Computed values

## Sr4Mg3Al (P4/mmm), (110) surface, 11.4 Å film
HSE06 results
remark: doubtful
average DOS within approximately ±0.2 eV of the Fermi level: 0.814 states/eV per atom

## Ti2Ru3Ni2Al3 (P4mm)
optPBE-vdW results
average DOS within approximately ±0.2 eV of the Fermi level: 0.381 states/eV per atom